First-principles data

We ran rVV10 on ZnSnSeTe in P3m1 (remark: without LO-TO splitting) and found that its highest Γ-point phonon frequency is 200 1/cm.